First-principles data

At the r²SCAN level, Pt2Pd2Sr2P3 (space group I-4m2) shows a rigidity modulus of 49 GPa and a Young's modulus (Y) of 129 GPa. At the r²SCAN level, scheelite-type VScO4 (space group I41/a) shows a rigidity modulus of 52 GPa and a Young's modulus (Y) of 142 GPa. According to r²SCAN, HfTi3C4 (space group C2/m) has a rigidity modulus of 188 GPa and a Young's modulus (Y) of 453 GPa. At the r²SCAN level, RhNi2Zr (space group P4/mmm) shows a rigidity modulus of 96 GPa and a Young's modulus (Y) of 247 GPa.